Calculated properties

Within r2SCAN+rVV10, Pu₂BiCs₃Te₆ (C2/m, monoclinic) is found to have an electrons per atom (filled shells, Pu 5f) of 5.3, a band centre from the valence band top (filled shells, Pu 5f) of -0.56 eV, an electrons per atom (filled shells, Te 5s) of 1.7, a band centre from the valence band top (filled shells, Te 5s) of -10.17 eV, an electrons per atom (filled shells, Te 5p) of 4.7 and a band centre from the valence band top (filled shells, Te 5p) of -1.65 eV.
Within DFT-r2SCAN, Au₉AgPd₂ (P4/mmm, tetragonal) is found to have an electrons per atom (filled shells, Pd 4d) of 9.5, a band centre from the Fermi level (filled shells, Pd 4d) of -2.04 eV, an electrons per atom (filled shells, Ag 4d) of 9.9, a band centre from the Fermi level (filled shells, Ag 4d) of -4.49 eV, an electrons per atom (filled shells, Au 5d) of 9.8 and a band centre from the Fermi level (filled shells, Au 5d) of -4.14 eV.